Simulation summary

Within HSE06-D3(BJ)//r²SCAN+rVV10 with a CCSD(T) cluster correction, the etch step (*O)2SiF2 + HF(g) + HF(g) → (*O)SiF3 + *OH + HF(g) (HF breaking the Si-O back bond, with a second HF as the proton's relay; once the site has reacted with 2 HF) on bare α-quartz SiO2(0001), dangling bonds closed as Si–O–Si bridges (1.44 nm² cell) (remark: not checked against measurements) is found to have an energy change on co-adsorbing the two unreacted molecules (negative means bound) of -0.68 eV, an overall reaction energy (isolated reactants to isolated products) of -0.25 eV and a relative energy of the adsorbed product state (separated reactants = 0) of -0.55 eV.